Al (Fm-3m), interstitial H next to a vacancy of Al by RPBE (remark: not checked against measurements) → formation energy relative to that of H's most stable site 0.31 eV